Computed values

C30H22 (space group P-1)
functional: r2SCAN+rVV10
K0: 11 GPa

Ti3Sb (space group Pm-3n)
functional: DFT-r2SCAN
zz component of the Ti electric-field-gradient tensor in its principal axis system: -1.35 ×10²¹ V/m²
EFG asymmetry parameter η at the Ti site: 0.00
modulus of the titanium nuclear quadrupole coupling e²Qq/h: 8.06 MHz
highest NQR transition frequency for Ti: 1.73 MHz
zz component of the Sb electric-field-gradient tensor in its principal axis system: 0.00 ×10²¹ V/m²

Ca2Pt2Au (space group C2/c)
functional: DFT-r2SCAN
N(EF) including spin-orbit coupling: 0.30 per eV per atom

CoGe (space group P6/mmm)
functional: DFT-r2SCAN
elastic constant C11: 327 GPa
elastic constant C12: 122 GPa
elastic constant C13: 87.6 GPa
elastic constant C33: 358 GPa
elastic constant C44: 96.8 GPa

La6IrSn2 (space group P-62m)
functional: DFT-r2SCAN
density ρ: 7.33 g/cm3

HfZrNb2Si2 (space group I4mm)
functional: DFT-r2SCAN
calculated energy band gap: 0.00 eV

Pa2N3Cl (space group C2/m)
functional: r2SCAN+rVV10
E(VB) − E(VB−1): 0.00 eV

Sr3Y2BiCu3FeO12 (space group Amm2)
functional: r2SCAN+U
formation enthalpy: -2.31 eV atom⁻¹